the reaction SiBr3I* → SiBr2I* + Br* on Si-terminated tetragonal MoSi2(112)
functional: rev-vdW-DF2
remark: this method missed its lab check
E_TS relative to the gas-phase reactant: -0.91 eV

Ag at the Σ11 (332)[11̄0] STGB of Cu (fcc), substitutional (Cu replaced), solute loading 3.34 atoms per nm²
functional: PBEsol + Landauer transport
remark: the same calculation in r2SCAN missed its lab check on pure metals' clean boundaries; may not be converged
additional specific resistance due to the solute: 0.013 fΩ m²
resistance-area product: 0.195 fΩ m²
electron reflection coefficient R (mean): 17.9 %
Landauer G/A: 0.9211 ×10¹⁵ S/m²

wurtzite AlN (P63mc), C on N's site, net spin 1 μB at charge +4 and 0 μB at charge +3
functional: HSE
remark: it has rearranged away from the named sites; one charge is never the lowest (negative U); an unsure charge correction; such energies were too low in their lab check
classical (Franck-Condon) emission energy for radiative electron capture at charge +4: 3.92 eV
vertical excitation energy from the VBM to the defect level, initial charge state +4: 1.68 eV

conversion of surface-bound TiCpCl3 and AlH(CH₃)₂ to surface-bound TiCpCl2 and AlH(CH₃)₂Cl on the aluminum-terminated (110) face of γ-phase TiAl
functional: r²SCAN+rVV10//rev-vdW-DF2
remark: this method puts whole depositions too far uphill; the energy of spin polarization is rev-vdW-DF2's; a bond is so stretched that an adsorbate may be little more than its pieces; the slab's lower magnetic state isn't used
reaction energy E_rxn, non-interacting separate adsorbates: -1.14 eV

clean strained Ge(001)-(2×1), ε_∥ = −3.0%, reaction SiH2Cl2(g) → SiH2Cl* + Cl* (dissociative adsorption; the two halves go to facing atoms of two dimer rows) at whichever two nearby dimer atoms give the lowest path (bare Ge and bare Ge), A = 2.41 nm² per surface cell
functional: rev-vdW-DF2//r²SCAN+rVV10
remark: not checked against measurements
adsorption energy before reaction (negative if bound): -0.37 eV
reaction energy with the separated reactants as the zero of energy, to the product: -0.92 eV

an isolated pair of neutral N and Br atoms, lowest electronic state found, classical scattering by the repulsive part of the potential, by centre-of-mass energy
functional: scalar-relativistic MP2
remark: not checked against measurements
transport cross section at 100 eV: 2.52 Å²
transport cross section at 300 eV: 1.47 Å²

CO adsorbed on the (111) facet of CoSi₂ with Si as the terminating layer
functional: detailed balance with unit sticking on r²SCAN+rVV10//rev-vdW-DF2
remark: the same calculation in rev-vdW-DF2 missed its lab check on binding energies
log10(k_d/s⁻¹) for desorption at 200 °C: -1.9
log10(k_d/s⁻¹) for desorption at 300 °C: 1.2
log10(k_d/s⁻¹) for desorption at 400 °C: 3.3

reaction [Pb(H₂O)₆]²⁺ + NH₃ ⇌ [Pb(NH₃)(H₂O)₅]²⁺ + H₂O in aqueous solution
functional: ωB97M-V/C-PCM//B3LYP-D4 with no outer waters
remark: the same calculation in ωB97M-V/SMD missed its lab check
common logarithm of the equilibrium binding constant at 25 °C: 6.2

bare MgO (100) substrate, Zn atom (bonded to 2 C, and to O of the surface) of intact adsorbed ZnEt2, adsorbed at an areal density of 0.71/nm²
functional: PBEsol ΔSCF on r²SCAN+rVV10 geometries
remark: not checked against measurements
core-level Zn 2p3/2 binding-energy shift (relative to Zn bonded to 2 C in gaseous ZnEt2): -2.21 eV

non-crystalline SiO₂ carrying 4.1 OH per nm² of surface, C atom (in C2F3O2; bonded to 3 F and C) of the adsorbed product of the step OH* + CF3COOH → O2CCF3* + H2O, adsorbed at an areal density of 0.69/nm²
functional: r²SCAN on r²SCAN+rVV10 geometries
remark: one small patch, and a learned potential made the glass; the surface is metastable, as it has a lower form; the product may have lower forms
initial-state Bader charge of C (no core hole): 1.93 e
Bader charge of C with the core hole (hole charge included): 0.95 e
gain in QTAIM electron population of the adsorbate due to the core hole (exaggerates the charge transfer): 0.08

removal of one chlorine atom from an isolated GeCl₃(OAc) molecule to leave GeCl₂(OAc)
functional: B2GP-PLYP-D3(BJ)//ωB97X-D3(BJ)
remark: not checked against measurements
bond cleavage energy at 0 K: 3.77 eV

gaseous NMe2, name: dimethylaminyl radical
functional: ωB97M-V//ωB97X-D3(BJ)
contribution of nitrogen 2p atomic orbitals to the molecular orbital holding the excess electron in the relaxed anion: 74 %
contribution of hydrogen 1s atomic orbitals to the molecular orbital holding the excess electron in the relaxed anion: 22 %
r_rms of the extra electron's orbital in the relaxed anion: 1.6 Å